Calculations on CaGa2WTe6 (space group P-1) with r2SCAN yield a density ρ of 5.50 g/cm³, an energy above the lowest-energy combination of other phases of 71 meV atom⁻¹, an E_coh per atom of 3.49 eV/atom and a DOS at the Fermi level of 0.18 per eV per atom.
Calculations on Al1 O4 V2 (space group #74) with r2SCAN+U (remark: the magnetic order is undecided) yield a net magnetic moment μ of 0.00 μB per atom.
Calculations on I1 Mg5 P3 (space group #51) with HSE06 yield a calculated bandgap energy of 2.25 eV.
With r2SCAN, we obtain for Ca1 Sb1 Si2 (space group #2) (no spin) a density ρ of 3.47 g/cm³, an E_coh per atom of 3.98 eV/atom and a DOS at the Fermi level of 0.097 per eV per atom.
Calculations on chromium(III) tantalate (CrTaO₄) (space group #47) with r2SCAN (remark: the magnetic order is undecided) yield a net magnetic moment μ of 0.49 μB per atom.
Calculations on gallium(II) selenide (GaSe) (space group #61) with G0W0 with the Wannier-Mott model (from r2SCAN) yield a lowest zero-momentum exciton energy E_X (G0W0/BSE) of 2.45 eV.
Calculations on Al7 Fe2 Si2 (space group #14) with r2SCAN yield a formation energy per atom of -0.14 eV/atom.
Calculations on C3 Co2 La3 (space group #8) with r2SCAN yield a volume of 18.0 Å³ per atom.
With r2SCAN, we obtain for Cu1 O5 Sc3 (space group #11) a density ρ of 4.25 g/cm³ and an E_coh per atom of 6.56 eV/atom.
With r2SCAN, we obtain for B4 Ce1 Co1(1 0 1) surface (space group #123) a WF of 3.46 eV.
Calculations on Mo1 Ti3 (space group #71) (double counting: fixed, bands: r2scan, kelvin: 600) with r2SCAN+DMFT at 600 K with a fixed double counting yield a magnetic-ion contribution to the states at the poorer edge of the DMFT gap (0 if there is no gap or a wide band sets it) of 0.00 %.
With r2SCAN+D4, we obtain for Sb2As2Te3 (space group R-3m) a bulk elastic modulus of 42 GPa.
With a test of r2SCAN's magnetic order (no splitting calculated), we obtain for Cr1 Na1 Te2 (space group #164) an average altermagnetic spin splitting (HSE06) of 0.000 eV.
Calculations on Mn1 Nd1 O1 Sb1 (space group #129) with HSE06 (remark: 4f levels left out) yield a calculated bandgap energy of 1.09 eV.
With r2SCAN, we obtain for Nd2 Pb1 Pd1 (space group #15) a formation energy per atom of -0.81 eV/atom.
Calculations on As4 Mo5 (space group #87) with r2SCAN yield a shear elastic modulus of 90.4 GPa and a Young's modulus E of 229 GPa.
Calculations on CaMn2F6 (space group P-3m1) (start: HSE06) with spin-polarised G0W0 from HSE06 (with r2SCAN+U's spin-orbit coupling added) yield a fundamental gap from one-shot GW on top of HSE06 including spin–orbit effects of 8.22 eV, a conduction band edge spin splitting (HSE06+G0W0 with SOC) of 0.00 eV and an offset of the lowest unoccupied d level above the conduction band edge from HSE06-based G₀W₀ including spin-orbit coupling of 2.38 eV.
Calculations on Na4 Ni1 O3 Pb1 (space group #123) (double counting: following, bands: pbesol, kelvin: 600) with PBEsol+DMFT at 600 K, paramagnetic yield an E_g (DMFT, paramagnetic) of 0.0 eV, a DMFT mass enhancement of 1.11, a DMFT electronic specific heat coefficient per formula unit of 2.4 mJ/(mol K²), a largest screened local moment along one axis from paramagnetic DMFT of 0.07 μB and a largest equal-time local moment along one axis in DMFT of 0.95 μB.
With DD-r2SCANH with spin-orbit coupling, we obtain for La4SbO4I (space group P-1) a DD-r²SCANH E_g(min. direct) − E_g(fundamental) of 0.12 eV.
With r2SCAN, we obtain for spinel Co3Se4 (space group Fd-3m) a density ρ of 6.58 g/cm³, an energy above the lowest-energy combination of other phases of -18 meV atom⁻¹ and an E_coh per atom of 3.80 eV/atom. Experiment gives Co3Se4 (Fd-3m) a density of 6.17 g/cm³ (bornhardtite).
Calculations on Mo2 Te3 (space group #193) with r2SCAN+rVV10 yield a density ρ of 7.62 g/cm³, an energy above the lowest-energy combination of other phases of 255 meV atom⁻¹, an E_coh per atom of 3.94 eV/atom and a DOS at the Fermi level of 0.24 per eV per atom.
With r2SCAN+rVV10, we obtain for Ti2V3P5 (space group P-6m2) a largest site-resolved magnetic moment of 1.28 μB, a J_s of 0.00 T, an abs(P(E_F)) of 0.00 % and an E(lowest non-FM order) − E(FM) of -78 meV per magnetic atom.
With r2SCAN+rVV10, we obtain for O5 Pd2 S1 (space group #10) a net magnetic moment μ of 0.00 μB per atom.
With r2SCAN, we obtain for Mn1 Mo6 Nb1 S16 (space group #187) a formation energy per atom of -0.91 eV/atom.
Calculations on Cu2 Mg3 O6 Zn1 (space group #12) with r2SCAN yield a calculated bandgap energy of 1.11 eV.
With r2SCAN+rVV10, we obtain for P2 Ru2 Se1 (space group #194) a density ρ of 7.27 g/cm³, an energy above the lowest-energy combination of other phases of 285 meV atom⁻¹ and an E_coh per atom of 5.03 eV/atom.
With r2SCAN, we obtain for Nb3 U1 (space group #225) a density ρ of 11.38 g/cm³, an energy above the lowest-energy combination of other phases of 117 meV atom⁻¹, an E_coh per atom of 6.08 eV/atom and a DOS at the Fermi level of 0.85 per eV per atom.
With r2SCAN+U, we obtain for Al1 B5 Mn4 O12 Te1 (space group #82) a density ρ of 3.92 g/cm³.
Calculations on Co2 Ga1 Ge1 (space group #187) (double counting: fixed, bands: pbesol, kelvin: 600) with PBEsol+DMFT at 600 K with a fixed double counting, paramagnetic yield an E_g (DMFT, paramagnetic) of 0.0 eV, a DMFT mass enhancement of 1.80, a DMFT electronic specific heat coefficient per formula unit of 26.8 mJ/(mol K²), a long-time μ_loc (DMFT) of 0.40 μB and a largest equal-time local moment along one axis in DMFT of 1.42 μB.
With r2SCAN, we obtain for Ca3 Cr1 O4 (space group #47) a density ρ of 3.75 g/cm³ and an E_coh per atom of 5.51 eV/atom.
Calculations on N2 Nb3 (space group #167) with r2SCAN yield a shear elastic modulus of 130 GPa and a Young's modulus E of 338 GPa.
Calculations on Al2 O5 Si1 (space group #55) with r2SCAN yield a shear elastic modulus of 92 GPa and a Young's modulus E of 235 GPa. Experimentally, Al2 O5 Si1 (sillimanite, Pnma) has a shear modulus of 91.5 GPa (single crystal, 298 K, isotropic average) and a Young's modulus of 235.9 GPa.